First-principles data

Calculations on a V_Pd center in PdAl [No. 198] with r²SCAN yield a relaxation volume in a 128-site supercell of -3.9 Å^3.

With DD-r²SCAN, we obtain for a N_S center in zinc-blende ZnS (most stable configuration of each charge state) (remark: not checked against measurements) a relaxation volume at charge -1, Fermi level at the top of the valence band of -19.6 Å^3, a relaxation volume at charge -1, Fermi level at the bottom of the conduction band of -29.5 Å^3, a strain derivative of the defect formation energy, dE_f/dε, for biaxial tension in the (001) plane, q = -1, EF at the VBM of 78 meV/% and a strain coefficient of the formation energy for uniaxial stress along [110], tension positive, charge state q = -1, EF = VBM of 40 meV/%.

With r²SCAN, we obtain for Ga on Co's site next to a vacancy of Co in fluorite-type CoSi2 [Fm-3m] (in the lowest form on its migration path) (remark: not checked against measurements) a trace of the relaxation volume tensor of 5.6 Å^3.

With r²SCAN, we obtain for chlorine displaced off-center from the aluminum lattice site in Al2Lu [No. 227] a relaxation volume in a 192-site supercell of 10.0 Å^3, a separation between the defect atom and its nearest Al neighbour of 2.45 Å and an off-center displacement of the Cl defect atom of 0.93 Å.

With r²SCAN, we obtain for a W_Ga center in IGZO [No. 10] (ordered cation distribution, stable (not metastable) configuration for each charge state) (remark: not checked against measurements) a relaxation volume at charge +1, Fermi level at the top of the valence band of 9.3 Å^3 and a relaxation volume at charge +1, Fermi level at the bottom of the conduction band of 12.4 Å^3.

Calculations on P on N's site next to interstitial N in wurtzite GaN [P63mc] (in its lowest form at each charge) with HSE06 (remark: not checked against measurements) yield a relaxation volume at charge -1, Fermi level at the top of the valence band of 22.7 Å^3, a relaxation volume at charge -1, Fermi level at the bottom of the conduction band of 16.6 Å^3, a strain derivative of the defect formation energy, dE_f/dε, for biaxial tension in the (001) plane, q = -1, EF at the VBM of -439 meV/%, a strain derivative of the defect formation energy for uniaxial stress along [100] (tensile strain positive), charge state -1, EF at the VBM, minimum over defect orientations of -167 meV/% and a max ∂E_form/∂ε for [100] uniaxial stress, tension positive, maximum taken over orientations, charge state q = -1, εF = VBM of -117 meV/%.

With HSE06, we obtain for the H_i-H_i complex in cubic indium phosphide [No. 216] (most stable configuration of each charge state) (remark: the pair may not be bound) a relaxation volume at charge +2, Fermi level at the top of the valence band of 29.5 Å^3, a relaxation volume at charge +2, Fermi level at the bottom of the conduction band of 57.9 Å^3, a lower bound over defect orientations of the formation energy change per unit tensile biaxial strain in the (001) plane, charge +2, Fermi level at VBM of -131 meV/%, a maximum dE_f/dε over defect orientations for biaxial tensile strain in the (001) plane, q = +2, EF at the VBM of -98 meV/%, a strain derivative of the defect formation energy for uniaxial stress along [110] (tensile strain positive), charge state +2, EF at the VBM, minimum over defect orientations of -88 meV/% and a max ∂E_form/∂ε for [110] uniaxial stress, tension positive, maximum taken over orientations, charge state q = +2, εF = VBM of -37 meV/%.

Calculations on a Hg_Si center in α-quartz silica (most stable configuration of each charge state) with DD-r²SCAN (remark: a doubtful state; depends on the cell's size; not checked against measurements) yield a defect relaxation volume for q = 0 of 41.7 Å^3, a slope of the defect formation energy versus biaxial strain in the (001) plane (tensile positive) for charge state 0 of -223 meV/%, a strain derivative of the defect formation energy for uniaxial stress along [100] (tensile strain positive), charge state 0, minimum over defect orientations of -165 meV/% and a rate of change of the formation energy with uniaxial-stress tensile strain along [100], q = 0, highest value over orientations of -14 meV/%.

With r²SCAN, we obtain for a Cl_i center in tantalum [No. 229] a relaxation volume in a 216-site supercell of 18.9 Å^3, a separation between the defect atom and its nearest Ta neighbour of 2.23 Å and a Bader charge of the Cl defect atom of -1.34 e.

With DD-r²SCAN, we obtain for a Mo_i center in baddeleyite-type hafnium oxide (most stable configuration of each charge state) (remark: the spin is unsure; not checked against measurements) a defect relaxation volume for q = 0 of 17.2 Å^3, a slope of the defect formation energy versus biaxial strain in the (001) plane (tensile positive) for charge state 0 of -73 meV/% and a strain coefficient of the formation energy for uniaxial stress along [100], tension positive, charge state q = 0 of -101 meV/%.

Calculations on a Pt_i center in ordered Hf0.5Zr0.5O2 [No. 7] (alloy with ordered site occupancies, in the most stable geometry found along its diffusion pathway) with HSE06 (remark: a rival form or path lies close; not checked against measurements) yield a relaxation volume at charge +2, Fermi level at the top of the valence band of 22.4 Å^3 and a relaxation volume at charge +2, Fermi level at the bottom of the conduction band of 25.9 Å^3.

With HSE06, we obtain for Zn on In's site in bixbyite In2O3 [Ia-3] (in its lowest form at each charge) (remark: not checked against measurements) a relaxation volume at charge -1, Fermi level at the top of the valence band of -3.1 Å^3, a relaxation volume at charge -1, Fermi level at the bottom of the conduction band of -9.0 Å^3, a strain derivative of the defect formation energy, dE_f/dε, for biaxial tension in the (001) plane, q = -1, EF at the VBM of 34 meV/%, a strain derivative of the defect formation energy for uniaxial stress along [110] (tensile strain positive), charge state -1, EF at the VBM, minimum over defect orientations of 8 meV/% and a max ∂E_form/∂ε for [110] uniaxial stress, tension positive, maximum taken over orientations, charge state q = -1, εF = VBM of 15 meV/%.

With r²SCAN, we obtain for interstitial F in BN [F-43m] (in the lowest form on its migration path) (remark: depends on the cell's size; not checked against measurements) a relaxation volume at charge -1, Fermi level at the top of the valence band of 11.9 Å^3 and a relaxation volume at charge -1, Fermi level at the bottom of the conduction band of 11.4 Å^3.

With DD-r²SCAN, we obtain for the B_Si-B_Si complex in 3C-silicon carbide (most stable configuration of each charge state) (remark: the pair may not be bound; not checked against measurements) a relaxation volume at charge -2, Fermi level at the top of the valence band of -11.5 Å^3, a relaxation volume at charge -2, Fermi level at the bottom of the conduction band of -10.9 Å^3, a lower bound over defect orientations of the formation energy change per unit tensile biaxial strain in the (001) plane, charge -2, Fermi level at VBM of 225 meV/%, a maximum dE_f/dε over defect orientations for biaxial tensile strain in the (001) plane, q = -2, EF at the VBM of 228 meV/%, a strain derivative of the defect formation energy for uniaxial stress along [110] (tensile strain positive), charge state -2, EF at the VBM, minimum over defect orientations of 118 meV/% and a max ∂E_form/∂ε for [110] uniaxial stress, tension positive, maximum taken over orientations, charge state q = -2, εF = VBM of 121 meV/%.

With r²SCAN, we obtain for a Cd_Ru center in hcp ruthenium (remark: the same calculation in PBEsol missed its lab check) a trace of the relaxation volume tensor of 4.9 Å^3, a rate of change of formation energy with (001) in-plane biaxial tensile strain of -105 meV/% and a strain derivative of the defect formation energy under uniaxial tension along [100] of -39 meV/%.

Calculations on a Sb_Ti center in osbornite (titanium nitride) with r²SCAN (remark: not checked against measurements) yield a trace of the relaxation volume tensor of 8.1 Å^3, a rate of change of formation energy with (001) in-plane biaxial tensile strain of -234 meV/% and a strain derivative of the defect formation energy under uniaxial tension along [100] of -96 meV/%.